Formula; Symmetry; System; Method; Result
Ta3Ge; Pm-3n; on the lattice of Ta3Sn; PET-OMAD-S (machine-learned potential); "Voigt–Reuss–Hill shear modulus 59.20 GPa; polycrystalline Young's modulus (Hill) 155.3 GPa; C11 248.3 GPa; C12 82.28 GPa; C44 47.08 GPa"
SnSi2Ge3; Cc; -; GFN1-xTB (tight binding); "Voigt–Reuss–Hill shear modulus 34.02 GPa; polycrystalline Young's modulus (Hill) 88.70 GPa; isotropic Poisson ratio (VRH) 0.304; empirically predicted hardness HV 5.137 GPa; vL (polycrystal) 5.204 km/s; transverse wave speed cT in a polycrystalline solid 2.764 km/s"